Computed values

- La3YNi4 (Cm): MACE-MPA-0 (machine-learned potential) formation energy per atom -0.35 eV per atom
- ZrRhCuSi₂ (I4̄m2, no. 119): r²SCAN ρ × λ parallel to the c axis 13.09 10⁻¹⁶ Ω m²
- ZnHfSb (P4/nmm, no. 129): PET-OMat-S (machine-learned potential) formation energy per atom -0.30 eV per atom
- Mg₆GeO₈ (Fm3̄m, no. 225): WC harmonic mean of the directional hole effective masses 1.130 m₀
- Mg₂SeTe (R3̄m, no. 166), pressure: 4 GPa: GGA-PBEsol atomic volume 21.6 Å³/atom
- NbZrC (P3m1, no. 156): MS2 (remark: doubtful: it includes the strain energy of another functional's geometry) formation energy per atom -0.55 eV per atom
- ZnAlPSe (R3m, no. 160): HSE electron band mass 0.35 m₀
- Cd3InGa2P3Se3 (Cm): GGA-PBEsol bulk modulus B 63 GPa
- corundum-type V₂O₃, (101̄0) plane strained biaxially by -3.6%, remaining dimensions unchanged: HSE largest local magnetic moment (spin contribution) 1.623 μB, energy difference ΔE with respect to the unstrained lattice 45.81 meV atom⁻¹, average of the two in-plane principal stresses (tension taken as positive) -21.73 GPa [measured: unstrained V2O3 (R-3c): ordered moment = 1.2 μB (for V)]
- Sc3FeO (Pm-3m), -1% biaxial strain in the (111) plane: SOGGA11 magnetic moment per atom 0.22 Bohr magnetons per atom
- SnPbCd2SeTe3 (Pm): SevenNet-l3i5 (machine-learned potential) atomic volume 34.9 Å³/atom
- Sc₂Se₃ (Immm, no. 71), uniaxial ε_[010] = +1%, ε_⊥ = 0: HSE calculated E_g 1.52 eV [measured: unstrained Sc2Se3 (Fddd): band gap = 2.13 eV]